Al2 As3 Bi3 In4 (P3m1, No. 156)
functional: PET-OMat-S (machine-learned potential)
formation energy per atom: 0.0 eV atom⁻¹

InAsO4 (I41/a)
functional: PET-OMAD-S (machine-learned potential)
Voigt–Reuss–Hill shear modulus: 50.24 GPa
Hill Young's modulus EH: 135.7 GPa
elastic stiffness constant C11: 284.9 GPa
elastic stiffness constant C12: 138.4 GPa
elastic stiffness constant C13: 106.9 GPa
elastic stiffness constant C33: 161.4 GPa

Ag2 Au1 Ca1 Y2 (I4mm, No. 107)
functional: optB88-vdW
volume: 23 A^3/atom

Al1 K1 Te2 (C2/c, No. 15)
functional: AFQMC
cohesive energy (E_coh): 3.239 eV atom⁻¹

Ag2 Sr1 Te2 (I4/mmm, No. 139)
functional: PET-OMAD-S+D3(BJ) (machine-learned potential)
lowest optical phonon frequency at Γ (imaginary shown as negative): 74.87 cm-1

Li3 S3 Se1 V1 (R3m, No. 160)
functional: GGA-PBEsol
bulk modulus B: 12 GPa

Al1 Cu1 Rh1 Ti1 (F4̄3m, No. 216)
functional: GGA-PBEsol
lowest optical phonon frequency at Γ (imaginary shown as negative): 116.7 cm-1

Cd5 S1 Se3 Te1 (R3m, No. 160)
functional: Stillinger-Weber (force field)
lowest optical phonon frequency at Γ (imaginary shown as negative): 38.08 cm-1

In3 Pd2 (P3̄m1, No. 164), +2% strain applied along the [112̄0] axis
functional: GGA-PBEsol
remark: doubtful: the k-mesh, or the interpolation on it, may be too coarse; without LO-TO splitting
ω_max(Γ): 183 cm-1

Al2 Si1 Te1 (I4̄2d, No. 122), [001], [100] shear strain component = +0.75%
functional: HSE
mean nearest-neighbor separation: 2.507 Å
shortest bond length from Te to its first coordination sphere: 2.736 Å
longest Te bond length in the first coordination shell: 2.744 Å

As2 Ba1 Mg2 (I4/mmm, No. 139)
functional: r2SCAN+rVV10
calculated E_gap: 0.9 eV

MoRh (P4/mmm)
functional: HSE
N(E) within ~0.4 eV of EF: 0.429 states/eV per atom